Simulation summary

| formula | symmetry | theory | hole deformation potential [eV] |
|---|---|---|---|
| Ca2P2Se6 | P21/c | strained cells' levels (r2SCAN, without spin-orbit coupling) | 0.8 |
| MgBi2Te4 | R-3m, rhombohedral | strained cells' levels (r2SCAN, without spin-orbit coupling) | 4.7 |